Computed values

OH-terminated amorphous SiO2 (4.1 OH nm⁻²), reaction O-[C4H12NSi]* + Hf(OiPr)4 → O-Hf(OiPr)3* + [C4H12NSi]OiPr (Hf(OiPr)4 = tetraisopropoxohafnium) at a full inhibitor layer of bis(dimethylamino)dimethylsilane (bound by SiMe2(NMe2)2 + H* → SiC4H12N* + C2H7N; 2.1 per nm²), less one molecule per cell,, 1.45 nm² cell
functional: rev-vdW-DF2//r²SCAN+rVV10
remark: not checked against measurements; an unconfirmed saddle; crowded by its periodic images; one patch of a glass that a learned potential made; the reference layer relaxed to a lower form; the slab has a lower form
activation barrier (from the adsorbed state): 1.76 eV

hexagonal Os in P63/mmc, unsupported (10-10) film with a thickness of 1.19 nm, made, 10 atomic layers, both faces Os-terminated and cut 0.79 Å above the next layer
functional: RPBE on rescaled r²SCAN geometries
remark: functionals differ widely on its moments
density of states at the Fermi level: 0.993 states/(eV atom)

amorphous indium gallium oxide (3:1 In:Ga) with one O replaced by N, at an O site originally bonded to Ga at 1.95 Å, In at 2.14 Å, In at 2.26 Å, In at 2.45 Å
functional: HSE06 (relaxed in HSE06)
remark: a learned potential made the glass; not checked against measurements, and a related check on crystals missed; one site in one model
effective correlation energy U: -0.27 eV

tetragonal MoSi2 in I4/mmm, Sb_Mo
functional: r²SCAN
remark: not checked against measurements; may not be converged with the cell's size
formation energy relative to that of Sb's most stable site (extreme Mo-rich limit, where a native defect costs no energy): 8.92 eV
formation energy relative to that of Sb's most stable site (extreme Si-rich limit, where a native defect costs no energy): 0.06 eV
formation energy relative to that of Sb's most stable site (chemical potentials midway between their two extremes): 4.49 eV

AlN, B_Al, neutral, 1e20 defects/cm³, averaged over directions
functional: HSE06 (partly with r²SCAN force constants) + T-matrix and Boltzmann transport
remark: the same calculation in r2SCAN missed its lab check
lattice thermal conductivity at 200 K: 469 W/(m K)
lattice thermal conductivity at 400 K: 179 W/(m K)
lattice thermal conductivity at 600 K: 113 W/(m K)

oxygen vacancy in amorphous mixed Ga–Zn oxide, metal ratio Ga:Zn = 1:1, 162-atom sample no. 1, Fermi level at the conduction band minimum, against ½O2
functional: HSE
remark: a learned potential made the glass; not checked against measurements
lowest formation energy plus long-range migration barrier (charge +2): 4.84 eV

aqueous reaction H3PO4 + [BF(OH)2(OSiH3)]⁻ → [P(O)(OH)2(OBF(OH)2)]⁻ + SiH3(OH), undissociated molecules at 1 mol/L in pure water, no explicit solvent
functional: ωB97M-V/SMD//B3LYP-D4
remark: checked against only a few measurements
Gibbs energy of reaction at 25 °C: -32.7 kJ/mol
electronic energy of reaction: -43.2 kJ/mol

the gas-phase dissociative ionization e⁻ + Al(iPr)Cl → AlCl + iPr⁺ + 2 e⁻
functional: PBE0-D3(BJ)//ωB97X-D3(BJ)
remark: not checked against measurements
thermochemical threshold energy at 0 K: 8.49 eV